Computed values

Ca₂CuNiGe₂ (P-4m2)
functional: HISS
bulk modulus B: 62 GPa

YPtPdIn (F-43m)
functional: r2SCAN
volume: 19 Å³ per atom